Computed values

[DFT-PBE] tantalum(V) oxide (010) (Cmmm), 19.7 Å thick: ionization potential = 5.60 eV
[DFT-PBEsol] In2CTe (11-20) (R3m), 7.9 Å thick: ionization potential = 4.88 eV
[DFT-PBEsol] theta-aluminium oxide (001), 10.9 Å thick: ionization potential = 6.63 eV
[revTPSS] hafnium zirconate (010) (Pc), 10.5 Å thick: ionization potential = 7.11 eV
[WC] PdSeS (100) (Pca21), 11.7 Å thick: ionization potential = 5.04 eV
[DFT-r2SCAN] HfO2 (P42/nmc), (100) surface, 9.0 Å film: ionization potential = 5.27 eV
[DFT-PBEsol] Cu2GaBS4 (100) (I-4), 12.7 Å thick: ionization potential = 5.50 eV
[DFT-PBEsol] gallium monoselenide, free-standing 2D crystal: ionization potential = 5.33 eV